Calculated properties

[r²SCAN+rVV10] CaCoSi in P4/nmm (remark: metallic, and in good metals electrons carry most of the heat): electronic thermal conductivity at room temperature from the Wiedemann–Franz law (r2SCAN) = 36 W/mK, bulk-to-shear modulus ratio = 1.17, longitudinal sound velocity = 5.18 km s⁻¹, transverse sound velocity = 3.28 km s⁻¹, vm = 3.60 km s⁻¹, Debye temperature = 404 K, amorphous limit of the lattice thermal conductivity = 0.92 W/mK